First-principles data

1. vacant O site near the interface of the HfO2/SiO2 stack on the (001) face of Si, 2.1 Å into the amorphous SiO2 from interface 2, the first interface of SiO2 with HfO2, at a site bonded to 2 Si: HISS (remark: one site in one model; a metastable level in HSE06; includes a wider rearrangement of the stack; not converged with the cell's size; the same calculation in HSE06 missed its lab check) energy of the +2/+1 charge transition level above the valence-band maximum of silicon 0.50 eV
2. H_i in the interfacial region of SiO2 on Si(110), 0.1 Å on the Si side of interface 2, coordinated by 2 Si at charge +1 and by 1 Si at charge -1: r²SCAN (remark: one site in one model; a metastable level in HSE06; its depth differs with its charge; the same calculation in HSE06 missed its lab check) energy of the +1/0 charge transition level above the valence-band maximum of silicon 0.64 eV
3. N-vacancy center plus extra O in the near-interface region of the Si3N4/Si(001) structure, depth in Si = 0.1 Å, relative to interface 1: r²SCAN (remark: one site in one model; the same calculation in HSE06 missed its lab check) energy of the +1/0 charge transition level above the valence-band maximum of silicon 0.28 eV
4. H_i in the interfacial region of Si4O5N2 on Si(001), d = 0.5 Å from interface 1 into a-Si4O5N2, bonding: 1 Si (q = +1), 1 Si (q = -1): TASK (remark: one site in one model; includes a wider rearrangement of the stack; not converged with the cell's size; the same calculation in HSE06 missed its lab check) energy of the +1/-1 charge transition level above the valence-band maximum of silicon 0.15 eV